crystal & system & functional & remark & D$_{SS}$ [MHz] & magnitude of the spin-spin contribution to the fine-structure parameter E [MHz] \\
\hline
diamond (C) & substitutional Be atom, +1 charge state, S = 3/2, nearly tetrahedral (Td) symmetry & PBEsol on HSE06 geometries & such values missed their lab check; not corrected for spin contamination; values under 150 MHz may be the supercell's & 0.00 & 0.00 \\
c-BN & Zn at the B position, q = +1, S = 1, approx. C3v & DD-PBE0 on HSE06 geometries & such values missed their lab check; not corrected for spin contamination & 2449 & 0.00 \\